Calculated properties

Formula  Symmetry  Case  Functional  Remark  Result
amorphous phase of In-Ga-Zn-O with 1:4:1 cation stoichiometry  -  O atom (bonded to 3 Ga; 2.63 Å from the defect) at an O vacancy holding one H (charge -1; as H on metal; the missing O was bonded to 2 Ga and 1 Zn; nearest metals Zn at 1.6 Å, Ga at 1.7 Å, Ga at 1.9 Å, Ga at 3.2 Å and Ga at 3.2 Å)  r2SCAN  such values missed their lab check; a learned potential made the glass; metals trap two of the electrons, and in HSE06 such forms are almost never as stable as charge +1  ¹⁷O QCC (C_Q) 6.12 MHz; electric field gradient asymmetry parameter 0.18
reaction Ni(tmeda)* → Ni(CH3N(CH3)CH2CHN(CH3)CH3)* + H* on Ni/Si-terminated NiSi(010) (axes b < a < c)  -  tmeda: tetramethylethylenediamine  rev-vdW-DF2  this method missed its lab check; the barrier may be too low, as DFT didn't follow the whole path; the barrier may be far too high, as the path may not begin at the reactant's lowest pose  activation energy (Ea) relative to the adsorbed reactant state 1.26 eV
clean TiN(100) surface  -  Cl atom (in Cl3Si; bonded to Si) of the adsorbed product of the step SiCl3* → SiCl2* + Cl* (earlier: Si2Cl6 dissociates at its bond to SiCl3; SiCl3 = trichlorosilyl), at a coverage of 0.86/nm²  r2SCAN on r2SCAN+rVV10 geometries  the program warned about the relaxation's electronic state; the product may have lower forms; a charge-transfer final state, so the main line may lie higher  Bader charge of Cl with the core hole (hole charge included) -0.05 e; core-hole-induced increase in the adsorbate's Bader electron count (overestimates CT) 0.61
octafluorocyclobutane adsorbed on fluorinated monoclinic ZrO2(-111), with 18.0 F per nm²  -  0.75 intact molecules per nm²  ωB97M-V//r2SCAN+rVV10  not checked against measurements; the surface is metastable, as it has a lower form  adsorption energy E_ads (negative = exothermic) -0.50 eV
[Mn(C2O4)2(H2O)2]2- in aqueous media  -  octahedral, sextet, ligand bound by 4 carboxyl O; ligand, in any protonation state: oxalate  B3LYP-D4/C-PCM with 12 explicit outer waters  -  mean Mn–O_carboxyl distance 2.195 Å; Mn–water bond distance (avg.) 2.223 Å; total number of HBs donated to the outer solvating waters 4; number of hydrogen bonds donated to the solute by outer-shell water molecules 10
a free-standing (211) film of 5 cation layers cut from antipolar orthorhombic (Pbca) Hf0.5Zr0.5O2  -  indexed on a 10.0 × 5.2 × 5.1 Å cell, Hf and Zr in alternate planes, with 4 × (O replaced by 2 F) on each face per 90 Å² cell  r2SCAN+rVV10  not checked against measurements  mean bond length of F bound to 1 cation (at the face with the higher vacuum level) 1.91 Å; mean Bader charge of F bound to 1 cation (at the face with the higher vacuum level) -0.69 e; ⟨dM–F⟩ for μ_2-F at the higher-E_vac surface 2.15 Å; average net Bader charge of F with 2 cation neighbors at the face with the higher E_vac -0.76 e; ⟨dM–F⟩ for μ_3-F at the higher-E_vac surface 2.29 Å; average net Bader charge of F with 3 cation neighbors at the face with the higher E_vac -0.80 e
Ir  Fm-3m  solute Mn on the (111) surface, unreconstructed, with the B step (close-packed, with a triangular microfacet), on the vicinal (332) surface with terraces 12.5 Å wide, one Mn per 8.1 Å of step, with Mn as an adatom on the terrace, in an hcp hollow  PBEsol  -  z − z(unrelaxed terrace) 1.83 Å; minimum Mn-Ir distance 2.47 Å
MgO  -  N_O–N_O complex, charge +3, C2v symmetry, local vibrational mode: the 2nd highest of 2, an asymmetric Mg-N-Mg stretch  RPBE at r2SCAN's lattice  its lab check passed, but had no case like this  ν_harm 787 cm⁻¹
Si  -  C_i–Pt_Si complex, total magnetic moment 1 μB for q = +1 and 0 μB for q = 0, metastable configuration at q = +1  r2SCAN  the same atoms are lower as another defect; the spin is unsure; such energies were too low in their lab check  Eem for electron capture at q = +1 (vertical, if radiative) 0.69 eV; vertical valence-band-to-defect transition energy, initial charge +1 0.08 eV
α-cristobalite SiO2 (101) with silanol number αOH = 4.9 nm⁻² (single silanols)  -  Sb atom (in C2H7NSSb; bonded to N and S, and to O of the surface) of the adsorbed product of the step O-Sb(NMe2)2* + H2S → O-Sb(NMe2)(SH)* + HNMe2 (earlier: Sb(NMe2)3 binds at O-H and loses NMe2 as HNMe2), at a coverage of 0.61/nm²  PBEsol ΔSCF on r2SCAN+rVV10 geometries  not checked against measurements; the product may have lower forms; less sure, as electrons probably drifted into a level that the hole pulls down  core-level Sb 3d5/2 binding-energy shift (relative to Sb bonded to 3 N in gaseous Sb(NMe2)3) 1.19 eV
wurtzite AlN  P63mc  Sc on Al's site next to Y on Al's site, charge -1, spin 1/2, about C1 symmetry, nucleus: Al with 4 N at 1.86 to 1.93 Å, 3.04 Å from the atom with the most spin  r2SCAN on HSE06 geometries  the isotropic part lacks core polarization  isotropic ²⁷Al HFCC 14.8 MHz; ²⁷Al dipolar hyperfine coupling b (A∥ = a_iso + 2b) 7.22 MHz
amorphous phase of In-Ga-Zn-O with 4:1:1 cation stoichiometry  -  Zn atom (bonded to 4 O; 2.31 Å from the defect) at an O vacancy holding two H (charge 0; as two H on metals; the missing O was bonded to 3 In; nearest metals In at 2.1 Å, In at 2.2 Å, In at 2.2 Å, In at 3.0 Å and In at 3.4 Å)  LAK on r2SCAN geometries  such values missed their lab check; a learned potential made the glass  zinc-67 quadrupolar coupling C_Q 23.4 MHz
dangling bond of N3≡Ga• type near the GaN(0001)/Al2SiO5 interface  -  0.9 Å into the GaN from interface 1, the Ga face, (0001), of GaN against Al2SiO5, total charge 0, reaction: among the atoms of Ga• + H2, a step that breaks H-H and forms Ga-H  HISS + transition-state theory with a kT/h prefactor  one path at one site in one model; a more direct path may be much lower; not checked against measurements  order of magnitude, log10(k/s⁻¹), of the forward rate with zero-point vibrational energy correction at 125 °C 7.2; order of magnitude, log10(k/s⁻¹), of the forward rate with zero-point vibrational energy correction at 400 °C 9.8
Co  P63/mmc  free-standing 1.19 nm thick (0001) film, 6 atomic layers, with 9.6 H atoms/nm² adsorbed in an ordered layer on the top face  PBEsol  not checked against measurements  surface binding energy per adsorbed H atom with respect to ½ H2 (negative if favourable, not ZPE-corrected) -0.73 eV
clean rutile TiO2(110)  -  ordered monolayer of the thiol C11H24OS (R-SH → RS* + H*, R = 11-hydroxyundecyl, H* on a surface anion), surface density 3.49 molecules per nm², 2 in each cell  rev-vdW-DF2  not checked against measurements; sensitive to the slab's thickness; protons moved, so the layer isn't quite the equation's product  grafting energy per molecule from the vapour onto the ungrafted surface (favourable when negative) -1.78 eV; grafting energy per unit area from the vapour onto the ungrafted surface (negative = favourable) -6.2 eV/nm²
Mg+W co-substituted GaN in the zinc blende structure (cation site fractions: Mg 12.5%, W 4.17%)  -  cell and ions relaxed to zero stress, single Ga40Mg6W2N48 SQS cell  r2SCAN+rVV10  not checked against measurements  unit-cell parameter a 4.531 Å
h-BN  -  N_B–C_B complex, C1-symmetric configuration, charge 0, at the experimental lattice  r2SCAN  -  smallest bond length r(C–N) at the defect centre 1.282 Å; ⟨d(N–N)⟩ over 2 N neighbors of the defect N 1.416 Å; total spin magnetic moment 1 μB
reaction Al(CH3CH(CH2)CH3)3Cl* + NiCl* → Al(CH3CH(CH2)CH3)2Cl* + Ni(CH3CH(CH2)CH3)Cl* on Al-terminated NiAl(100)  -  -  harmonic transition-state theory on r2SCAN+rVV10//rev-vdW-DF2  the same calculation in rev-vdW-DF2 missed its lab check on barriers  log10 of the forward reaction rate per site in s⁻¹ at unit coverages and 200 °C 5.6; log10 of the forward reaction rate per site in s⁻¹ at unit coverages and 300 °C 6.9; log10 of the forward reaction rate per site in s⁻¹ at unit coverages and 400 °C 7.8; 300 °C reverse rate constant per site at unit coverages, log10(k/s⁻¹) -2.2
lone W adatom on Al(111) with W substituting for one in four surface-layer atoms  -  -  transition-state theory on PBEsol  not checked against measurements; the adatom is partly embedded, or the surface buckles under it; the added element's arrangement is assumed; the prefactor is assumed, and may be tenfold off  adatom hop rate per path along the easy diffusion direction at 25 °C 1.5e-25 s⁻¹; adatom hop rate per path along the easy diffusion direction at 100 °C 6.7e-18 s⁻¹; adatom hop rate per path along the easy diffusion direction at 250 °C 3.9e-09 s⁻¹; adatom hop rate per path along the easy diffusion direction at 400 °C 0.00030 s⁻¹
ZrN  Fm-3m, no. 225  iron diffusion by exchange with a vacancy, substitutional on the Zr site, paired with V_Zr  r2SCAN  this method missed its lab check  activation energy of diffusion at a fixed vacancy concentration 2.98 eV
SiC  F-43m, no. 216  interstitial sodium at the 30° Shockley partial with an carbon core, Burgers vector 1/6⟨112⟩, line along ⟨110⟩, glide plane (111), core structure: glide set, with its core atoms paired along the line, one defect per 12.3 Å of line  r2SCAN  this method missed its lab check in Si  defect–dislocation binding energy at EF = EV + 0.49 eV, positive for attraction 4.49 eV; defect–dislocation binding energy at EF = EV + 1.72 eV, positive for attraction 4.51 eV
clean (001)-oriented monoclinic HfO2 surface  -  surface Hf atom (bonded to 5 O, and to F of the adsorbate; 0.8 Å below the adsorbate-free surface's top heavy atom) beside reacted F2 (split into 2 × F (on Hf)), at a coverage of 0.95/nm²  r2SCAN ΔSCF on r2SCAN+rVV10 geometries  its lab check passed, but had no case like this; the surface is metastable, as it has a lower form; its calibration, in a metal, may not carry over; other products may be lower; less sure for a transition metal in a compound  BE(Hf 4f7/2) relative to E_vac of the surface prior to adsorption (single-line experimental calibration) 22.08 eV
Ru segregant at the coincidence interface between Rh(111) and β-Si3N4(0001)  -  solute coverage 1 atom per 1.56 nm², 25:3 coincidence cell, 30° rotation, Si3N4 strained 2% and 2%  r2SCAN  this method missed its lab check; an idealized interface, with no sites tried inside the Si3N4; the host has moments that may be an artifact; the fracture surfaces are metastable; includes a transfer of charge that parted faces wouldn't have  Rice-Wang strengthening energy per solute atom (positive = strengthening, negative = embrittling), solute remaining on the Si3N4 surface 1.44 eV; ΔW_sep (solute on the Si3N4 fracture surface) 0.15 J/m^2
bare Ru(0001)  -  band of the antisymmetric C-H stretch of CH3 bonded to three Ru (2 modes per cell) at the reacting site after the step OMe* → O* + CH3* (earlier: OMe is adsorbed alone), 1.0 nm² cell  PBEsol  the product may have lower forms  average length of the stretching bonds 1.133 Å
reaction HCl* → Cl* + H* on Si/Ti-terminated C54-TiSi2(131) (axes a < b < c)  -  -  harmonic transition-state theory on r2SCAN+rVV10//rev-vdW-DF2  the same calculation in rev-vdW-DF2 missed its lab check on barriers; no saddle, as the path falls straight to the products; a reactant or product has no intact minimum  300 °C reverse rate constant per site at unit coverages, log10(k/s⁻¹) -5.0
MnCl2(10-14)  -  reaction Mn(acnac)2* → Mn vacancy + Mn(acnac)2(g) (acnac = 4-iminopent-2-en-2-olate) at a top Mn atom (originally bonded to 5 Cl), 1.58 nm² cell  RPBE//r2SCAN+rVV10  not checked against measurements; a structure isn't fully relaxed; another spin state is close in energy  etch product desorption energy -0.58 eV
gaseous AsH2Ph  -  name: phenylarsine  binary-encounter-Bethe (BEB) theory on G0W0 levels//ωB97X-D3(BJ)  not checked against measurements  σ_ion (total, electron impact, 70 eV) 18.9 Å²; σ_ion (total, electron impact, 100 eV) 18.0 Å²; σ_ion (total, electron impact, 200 eV) 13.9 Å²; σ_ion (total, electron impact, 500 eV) 7.97 Å²; σ_ion (total, electron impact, 1000 eV) 4.79 Å²
amorphous oxide of Ga and Zn in the atomic ratio 5:1  -  Ga atom (bonded to 4 O; 3.38 Å from the defect) at an O vacancy holding one H (charge +1; as H on metal; the missing O was bonded to 3 Ga; nearest metals Ga at 1.9 Å, Ga at 2.0 Å, Ga at 2.3 Å, Ga at 3.4 Å and Ga at 3.4 Å)  HSE06 on r2SCAN geometries  such values missed their lab check; a learned potential made the glass  C_Q(⁷¹Ga) 17.3 MHz
ZnSe  -  H_i–Li_Zn complex, charge 0, C3v symmetry, local vibrational mode: the 2nd highest of 3, 2-fold degenerate  r2SCAN  the cell may be too small  change in harmonic wavenumber upon deuteration at the defect's H site -4.8 cm⁻¹; harmonic H/D frequency ratio with the defect's H replaced by D 1.010; harmonic frequency shift on replacing the defect's ⁷Li with ⁶Li 32.5 cm⁻¹
short-circuited W(110)/ZrO2(001)/W(110) capacitor with a polar Pca2_1 film  -  8 cation planes thick, bcc W strained to fit the film, abrupt single-domain model, polarization counted from cubic fluorite, with 1/2 N added for each outermost cation at its top interface, at the top electrode  r2SCAN+rVV10  this method missed its lab check; includes any change in the interface's bonding  ΔφBn on switching P from pointing toward the electrode to pointing away from it 0.02 eV; effective screening length of the electrodes 0.002 Å
hydroxylated (0001) surface of α-Al2O3 at a bridging OH coverage of 15.3 nm⁻²  -  band of the bend of CH bonded to two C (the 7th highest in wavenumber of 9 such; one mode per cell) at the reacting site after the step O-H* + SiPh(OMe)3 → O-SiPh(OMe)2* + MeOH, slab model with a cell area of 1.4 nm²  PBEsol  such values missed their lab check in r2SCAN+rVV10; the product may have lower forms  ν̃_harm 841 cm⁻¹
O vacancy–F complex in the interface region of SiO2 on Si(001), model no. 3  -  distance from interface 1 into the amorphous SiO2: 0.4 Å  HSE06  one site in one model  net spin magnetic moment in charge state +1 0.00 μB; length of the shortest bond formed by the F atom, with Si, charge state +1 1.710 Å; q_IAO(F), charge state +1 -0.46 e